Within r2SCAN+rVV10 shifted to the HSE06 gap, matlockite-type CaHBr is found to have an onset of direct absorption at 1 per μm of 5.39 eV, a calculated onset above band gap of 0.20 eV, an onset of direct absorption at 10 per μm of 5.83 eV, a direct absorption at 589 nm of 0.00 per μm and an efficiency of an ideal solar cell 0.5 μm thick by direct absorption of 0.0 %.
Sr2PtBr8 (strontium platinum bromide) in C2/m, no. 12 was studied in hybrid DFT (HSE06), where its calculated least direct gap equals 2.35 eV, its calculated band gap with spin-orbit coupling equals 2.14 eV and its calculated least direct gap with spin-orbit coupling equals 2.33 eV.
Within DFT (r2SCAN), ScCoPdGa intermetallic in F-43m, no. 216 is found to have a largest spin moment within a sphere of 1.56 μB.
Within DFT (r2SCAN), ScAgInSn intermetallic in Pmmm, no. 47 is found to have a colour CIELAB (L*) of 83, a colour CIELAB (a*) of -1, a colour CIELAB (b*) of 7 and a colour CIELAB (C*) of 7.
Within DFT (r2SCAN), CaCu5-type YFe5 in P6/mmm is found to have a site moments (Y) of -0.37 μB.
Ba4CoOs2O12 (barium cobalt osmium oxide) in R-3m, no. 166 was studied in r2SCAN+U, where its formation energy equals -2.21 eV/atom.
Within r2SCAN+rVV10, CsK2OsBr8 (cesium potassium osmium bromide) in P2/m, no. 10 is found to have an electrons per atom (filled shells, Cs 5p) of 6.0, a band centre from the Fermi level (filled shells, Cs 5p) of -7.74 eV, an electrons per atom (filled shells, K 3p) of 6.0, a band centre from the Fermi level (filled shells, K 3p) of -13.08 eV, an electrons per atom (filled shells, Os 5d) of 6.3 and a band centre from the Fermi level (filled shells, Os 5d) of -3.30 eV.
Ca8Ag2Al intermetallic in C2/m, no. 12 was studied in DFT (r2SCAN) (remark: elastically unstable), where its elastic constant (C44) equals 12.2 GPa, its elastic constant (C55) equals 15.5 GPa, its elastic constant (C66) equals -8.6 GPa, its elastic constant (C15) equals -3.4 GPa, its elastic constant (C25) equals 5.2 GPa and its elastic constant (C35) equals 1.3 GPa.
Within DFT (r2SCAN), TaSn2 intermetallic in I4/mcm, no. 140 is found to have an interband ε2 (0.5 eV) of 37, an interband ε2 (0.75 eV) of 31, an interband ε2 (1 eV) of 28, an interband ε2 (1.25 eV) of 25, an interband ε2 (1.5 eV) of 21 and an interband ε2 (2 eV) of 18.
CoRhIr6 in P4/mmm was studied in DFT (r2SCAN), where its states at the Fermi level per eV per atom of its element (Co 3d) equals 0.72, its states at the Fermi level per eV per atom of its element (Rh 4d) equals 0.75 and its states at the Fermi level per eV per atom of its element (Ir 5d) equals 0.73.
Within DFT (r2SCAN), Cu2Te2O5Br2 in P-4 is found to have an elastic constant (C11) of 44.8 GPa, an elastic constant (C12) of 12.0 GPa, an elastic constant (C13) of 23.4 GPa, an elastic constant (C33) of 120 GPa, an elastic constant (C44) of 18.9 GPa and an elastic constant (C66) of 14.8 GPa.
Zr6PtSn2 intermetallic in P-62m, no. 189 was studied in DFT (r2SCAN), where its width of hyperbolic range equals 0.00 eV and its mean interband ε2 from 800 to 2500 nm equals 30.
Within DFT (r2SCAN), Pd6BiTe (palladium bismuth telluride) in P4/mmm, no. 123 is found to have a nearest neighbours (Pd–Bi) of 2.88 Å, a nearest neighbours (Pd–Pd) of 2.88 Å and a nearest neighbours (Pd–Te) of 2.88 Å.
NdOsO4 (neodymium osmium oxide) in Pna2_1, no. 33 was studied in DFT (r2SCAN), where its bulk over shear modulus equals 2.36, its longitudinal sound speed equals 5.71 km/s, its transverse sound speed equals 2.97 km/s, its mean sound speed equals 3.33 km/s, its Debye temperature equals 422 K and its minimum lattice thermal conductivity equals 1.2 W/(m K).
Mg5NiAu6 intermetallic in Immm, no. 71 was studied in DFT (r2SCAN), where its field gradient Vzz (Ni) equals -0.77 ×10²¹ V/m², its field gradient's asymmetry (Ni) equals 0.15, its quadrupole coupling size (Ni) equals 3.02 MHz and its highest NQR line (Ni) equals 1.51 MHz.
La4GeS2 in Cmcm was studied in r2SCAN+rVV10, where its calculated band gap equals 0.00 eV.
Within r2SCAN+rVV10, CsGdCdSe3 (cesium gadolinium cadmium selenide) in Cmcm, no. 63 is found to have a bulk modulus of 27 GPa.
Within DFT (r2SCAN), PdSi4P4 in P1, no. 1 is found to have a states at the Fermi level per eV per atom of its element (Pd 4d) of 0.061, a states at the Fermi level per eV per atom of its element (Si 3p) of 0.030 and a states at the Fermi level per eV per atom of its element (P 3p) of 0.019.
Within DFT (r2SCAN), SrZn2Ge2 in C2/m is found to have an electrons per atom (filled shells, Zn 3d) of 10, a band centre from the Fermi level (filled shells, Zn 3d) of -8.02 eV, an electrons per atom (filled shells, Ge 4s) of 1.6, a band centre from the Fermi level (filled shells, Ge 4s) of -9.10 eV, an electrons per atom (filled shells, Ge 4p) of 3.8 and a band centre from the Fermi level (filled shells, Ge 4p) of -3.25 eV.
MgPtCuGa in F-43m was studied in DFT (r2SCAN), where its wavelength (dip in reflectance) equals 510 nm and its reflectance (dip in reflectance) equals 30 %.
Within r2SCAN+rVV10, LaY2Bi3 intermetallic in Immm, no. 71 is found to have an absorption of a small sphere in water (400 to 700 nm) of 11 μm²/μm³ and an absorption of a small sphere in water (700 to 1350 nm) of 4.3 μm²/μm³.
Tl3Cu2CdF9 (thallium copper cadmium fluoride) in C2, no. 5 was studied in r2SCAN+U, where its formation energy equals -2.04 eV/atom.
chalcopyrite CuAlTe2 was studied in GW (G0W0@r2SCAN), where its quasiparticle weight at valence top equals 0.74 and its quasiparticle weight at conduction bottom equals 0.79.
Within DFT (r2SCAN), CeBiNpN2 (cerium bismuth neptunium nitride) in I4mm, no. 107 is found to have a plasma frequency of 3.51 eV, a rms Fermi velocity of 5.18 ×10⁵ m/s, a resistivity times mean free path of 25.3 ×10⁻¹⁶ Ω m², a lowest plasma frequency of 0.46 eV, a highest plasma frequency of 4.28 eV and a resistivity times mean free path along best axis of 17.2 ×10⁻¹⁶ Ω m².
Ca2CuAu4Ge3 (calcium copper gold germanide) in P-4m2, no. 115 was studied in DFT (r2SCAN), where its states at Fermi level with spin-orbit coupling equals 0.34 per eV per atom.
IrTe6I3 in R-3c was studied in r2SCAN+rVV10, where its distance to the next valence band equals 0.00 eV.
Within DFT (r2SCAN), BiMn2GaS6 (bismuth manganese gallium sulfide) in P2_1/m, no. 11 is found to have a mean Bader basin volume (Bi) of 22.8 Å³, a mean Bader basin volume (Mn) of 10.3 Å³, a mean Bader basin volume (Ga) of 12.6 Å³ and a mean Bader basin volume (S) of 26.1 Å³.
TiFeRh2 intermetallic in P4/mmm, no. 123 was studied in DFT (r2SCAN), where its formation energy equals -0.57 eV/atom.
Within DFT (r2SCAN), KAmO2(CO3) in P6_3/mmc, no. 194 is found to have a distance to the next valence band of its spin of 0.90 eV.
Ta2AlC in R3m was studied in DFT (r2SCAN), where its formation energy equals -0.58 eV/atom.
PtAu2Al6 intermetallic in Immm, no. 71 was studied in DFT (r2SCAN), where its bulk modulus equals 124 GPa.
Pd6Zn2Si (palladium zinc silicide) in P-62m, no. 189 was studied in DFT (r2SCAN), where its unscreened plasma energy of free electrons equals 5.77 eV, its least unscreened plasma energy over polarisations equals 5.58 eV, its plasmonic quality −ε1/ε2 at 633 nm equals 0.63, its sunlight absorbed by an opaque piece equals 33 %, its daylight through a 10 nm film equals 32 % and its width of hyperbolic range equals 0.00 eV.